ZnSnBr6 (R-3) by PBEsol → shear modulus (VRH average) 14.16 GPa, VRH Young's modulus 35.80 GPa, elastic stiffness constant C11 37.61 GPa, elastic stiffness constant C12 11.50 GPa, elastic stiffness constant C13 19.96 GPa
Co2Ni7 (P-31m, trigonal) by EAM (force field) → shear modulus (VRH average) 80.37 GPa, VRH Young's modulus 209.8 GPa, elastic stiffness constant C11 313.0 GPa, elastic stiffness constant C12 125.3 GPa, elastic stiffness constant C13 100.3 GPa, elastic stiffness constant C33 336.5 GPa
BaPbPCl (R3m, rhombohedral) by PET-MAD-S 1.6 (machine-learned potential) → shear modulus (VRH average) 11.09 GPa, VRH Young's modulus 27.68 GPa, elastic stiffness constant C11 49.32 GPa, elastic stiffness constant C12 13.27 GPa, elastic stiffness constant C13 9.17 GPa, elastic stiffness constant C33 19.90 GPa
ScTiCu (Cmmm, orthorhombic) by PET-OMat-S (machine-learned potential) → shear modulus (VRH average) 40.80 GPa, VRH Young's modulus 106.0 GPa, Hill-averaged Poisson ratio 0.299, polycrystalline longitudinal elastic wave velocity vl 5.336 km/s, polycrystalline shear wave velocity 2.859 km/s, ΘD (elastic) 367.3 K
FePt3Co8 (P2/m) by PET-OMat-S (machine-learned potential) → shear modulus (VRH average) 94.78 GPa, VRH Young's modulus 230.4 GPa, Hill-averaged Poisson ratio 0.216, polycrystalline longitudinal elastic wave velocity vl 4.565 km/s, polycrystalline shear wave velocity 2.748 km/s, ΘD (elastic) 392.3 K
MgTiRh4Zn2 (P4/mmm, tetragonal) by PET-OMAD-S (machine-learned potential) → shear modulus (VRH average) 77.98 GPa, VRH Young's modulus 203.5 GPa, elastic stiffness constant C11 297.2 GPa, elastic stiffness constant C12 95.63 GPa, elastic stiffness constant C13 136.2 GPa, elastic stiffness constant C33 234.3 GPa
L12 HfPt3 (Pm-3m) by PET-OMat-S (machine-learned potential) → shear modulus (VRH average) 99.92 GPa, VRH Young's modulus 261.5 GPa, elastic stiffness constant C11 324.6 GPa, elastic stiffness constant C12 179.3 GPa, elastic stiffness constant C44 123.7 GPa, Hill-averaged Poisson ratio 0.309
Zr3TaV8 (R3m, rhombohedral) by SevenNet-0 (machine-learned potential) → shear modulus (VRH average) 14.94 GPa, VRH Young's modulus 43.47 GPa, elastic stiffness constant C11 182.9 GPa, elastic stiffness constant C12 151.5 GPa, elastic stiffness constant C13 147.6 GPa, elastic stiffness constant C33 176.3 GPa